With HSE06, we obtain for a neutral Si vacancy (site 7 of 11) in Sn2GeSi11 (Cm) (42-atom cell, from the pure elements) (remark: doubtful: it includes the strain energy of another functional's geometry) an energy of formation of 4.0 eV.
With LDA, we obtain for a neutral Si-on-C antisite in SnSi4C (Imm2) (30-atom cell, from the pure elements) (remark: doubtful: it includes the strain energy of another functional's geometry) an energy of formation of -2.4 eV.
With PET-OMat-S (machine-learned potential), we obtain for neutral antisite Ge on the Si sublattice in Sc3Ni4Ge2Si2 (Immm, #71) (33-atom supercell, referenced to the pure elements) an energy of formation of 0.4 eV.
With r2SCAN+rVV10, we obtain for a neutral missing Ru atom (next to 8 Al, 1 Co and 5 Ru) in Ru3CoNiAl5 (P4mm, #99) (40-atom supercell, referenced to the pure elements) an energy of formation of 1.6 eV.
Calculations on a neutral missing Rb atom in B2 rubidium hydride (32-atom simulation cell, Rb-rich chemical potentials) with PBEsol yield an energy of formation of 1.9 eV.
With mBEEF, we obtain for neutral antisite Rh on the W sublattice (site 3 of 3) in W3Rh5 (Amm2, #38) (32-atom simulation cell, Rh-rich chemical potentials) (remark: doubtful: it includes the strain energy of another functional's geometry) an energy of formation of -0.5 eV.
With r2SCAN, we obtain for a neutral Ru self-interstitial in Y2RuIn3 (P6_3/mmc, #194) (36-atom supercell, referenced to the pure elements) an energy of formation of 2.0 eV.
With r2SCAN, we obtain for a neutral missing Al atom (next to 2 As and 2 P) in Ga2Al2PAs3 (Cm, #8) (32-atom supercell, referenced to the pure elements) (remark: doubtful: a missing or small moment may come from starting with too little spin, or none) an energy of formation of 4.8 eV.
Calculations on a neutral Pt self-interstitial in La3Pt4Ge4 (Immm, #71) (33-atom supercell, referenced to the pure elements) with PET-OMat-S (machine-learned potential) yield an energy of formation of 0.3 eV.
With PBEsol, we obtain for a neutral missing Au atom (next to 8 Au, 2 Ga and 2 Zn) in Au6ZnGa (C2/m, #12) (32-atom supercell, referenced to the pure elements) an energy of formation of 0.5 eV.
Calculations on a neutral missing B atom in Zr2BTe (P6_3/mmc, #194) (32-atom supercell, referenced to the pure elements) with PET-OMat-S (machine-learned potential) yield an energy of formation of 2.1 eV.
With PBEsol, we obtain for a neutral missing Ag atom in SrLaAg2Ge2 (P-3m1, #164) (24-atom supercell, referenced to the pure elements) an energy of formation of 1.2 eV.
Calculations on a neutral missing Na atom in sodium hydroselenide (Ama2, #40) (24-atom supercell, referenced to the pure elements) with HSE06 (remark: doubtful: it includes the strain energy of another functional's geometry) yield an energy of formation of 3.8 eV.
With r2SCAN+D4, we obtain for a neutral missing Au atom in K3AuSe2 (R-3c, #167) (24-atom supercell, referenced to the pure elements) (remark: doubtful: it includes the strain energy of another functional's geometry) an energy of formation of 1.7 eV.
Calculations on neutral antisite Pd on the Au sublattice in Mg2PdAu4Zn (P4/mmm, #123) (32-atom supercell, referenced to the pure elements) with AM05 (remark: doubtful: it includes the strain energy of another functional's geometry) yield an energy of formation of -0.2 eV.
With r2SCAN, we obtain for a neutral missing Ni atom in ZrTi2NiSi4 (Pm, #6) (32-atom supercell, referenced to the pure elements) an energy of formation of 1.2 eV.
With WC, we obtain for a neutral missing Ge atom in HfCoGe (P4/nmm, #129) (24-atom supercell, referenced to the pure elements) (remark: doubtful: it includes the strain energy of another functional's geometry) an energy of formation of 3.5 eV.
With r2SCAN, we obtain for a neutral Cu self-interstitial in Ca4Cu3Zn (Pmm2, #25) (32-atom supercell, referenced to the pure elements) an energy of formation of 0.7 eV.
With r2SCAN+rVV10, we obtain for a neutral C interstitial in Mn2Fe3Ga3 (Pmmm) (32-atom cell, from the pure elements) an energy of formation of 0.5 eV.
Calculations on a neutral missing Ti atom (site 1 of 2) in Ti3WSi8 (C222, #21) (24-atom supercell, referenced to the pure elements) with PET-OMat-S (machine-learned potential) yield an energy of formation of 3.8 eV.
Calculations on a neutral missing Si atom (site 5 of 9) in ordered Sn0.25Si0.75 (P3m1, #156) (48-atom simulation cell, Si-rich chemical potentials) with HSE06 (remark: doubtful: it includes the strain energy of another functional's geometry) yield an energy of formation of 1.8 eV.
Calculations on neutral antisite Sc on the Si sublattice (next to 6 Sc and 3 Zr) in ScZrSi (P-62m, #189) (27-atom supercell, referenced to the pure elements) with PET-OMat-S (machine-learned potential) yield an energy of formation of 3.7 eV.
With HSE06, we obtain for neutral interstitial H in CsGaP (Immm, #71) (30-atom supercell, referenced to the pure elements) (remark: doubtful: it includes the strain energy of another functional's geometry) an energy of formation of 0.0 eV.
With MACE-MPA-0+D3(BJ) (machine-learned potential), we obtain for a neutral missing Na atom in NaBa3SbO6 (R-3c, #167) (44-atom supercell, referenced to the pure elements) an energy of formation of 2.6 eV.
With MACE-MPA-0 (machine-learned potential), we obtain for a neutral missing Zn atom (site 2 of 2) in ScZn2SbO6 (R3, #146) (40-atom supercell, referenced to the pure elements) an energy of formation of 4.3 eV.
Calculations on a neutral Te vacancy (site 2 of 7) in HfZr3SeTe7 (Pm) (24-atom cell, from the pure elements) with r2SCAN+D3(BJ) yield an energy of formation of 3.4 eV.
Calculations on neutral antisite Pt on the vanadium sublattice in Hf2V3Pt (R-3m, #166) (24-atom supercell, referenced to the pure elements) with r2SCAN+rVV10+SOC yield an energy of formation of -1.4 eV.
With r2SCAN, we obtain for neutral antisite Sc on the Pd sublattice in ScPdP (P31m, #157) (27-atom supercell, referenced to the pure elements) an energy of formation of 0.9 eV.
With r2SCAN, we obtain for a neutral missing Ni atom in Mo3Ni (Pm-3n, #223) (32-atom simulation cell, Mo-rich chemical potentials) an energy of formation of 3.0 eV.
With WC, we obtain for a neutral Ga self-interstitial in MgAu8Ga2 (P-1, #2) (33-atom supercell, referenced to the pure elements) (remark: doubtful: it includes the strain energy of another functional's geometry) an energy of formation of 0.9 eV.
Calculations on a neutral missing Ca atom (5-fold site) in Ca4AuAg2 (R-3m, #166) (28-atom supercell, referenced to the pure elements) with r2SCAN yield an energy of formation of 1.3 eV.
Calculations on a neutral B vacancy in NbBSe (R-3m) (24-atom cell, from the pure elements) with SevenNet-l3i5 (machine-learned potential) (remark: doubtful: it includes the strain energy of another functional's geometry) yield an energy of formation of 1.3 eV.